Simulation summary

| formula | system | theory | remark | result |
|---|---|---|---|---|
| an O dangling bond (backed by one Si) near the interface of SiO2 on Si(001) under 1.5% biaxial compression | 5.4 Å into the amorphous SiO2 from interface 1 | HSE | one site in one model; one charge is only metastable; a nearby site is lower; a lower state of another sort isn't counted; this method missed its lab check | trap energy ET − EV for the 0/-1 transition, referenced to the Si valence band -0.23 eV; trap depth below the Si conduction band, 0/-1 transition 1.18 eV; 0/-1 CTL referenced to the VBM of amorphous SiO2 3.61 eV; separation between the amorphous SiO2 conduction-band edge and the 0/-1 trap level, EC − Et 3.86 eV |
| near-interface V_O in a HfO2/SiO2/Si(001) heterostructure | within the amorphous HfO2 layer, at a distance of 4.5 Å from its first boundary with SiO2 (interface 2), site with 3 nearest-neighbor Hf | HISS | one site in one model; a metastable level in HSE06; the glass itself may hold the carrier; a nearby site is lower; a lower state of another sort isn't counted; not converged with the cell's size; the same calculation in HSE06 missed its lab check | trap energy ET − EV for the +1/0 transition, referenced to the Si valence band 1.30 eV |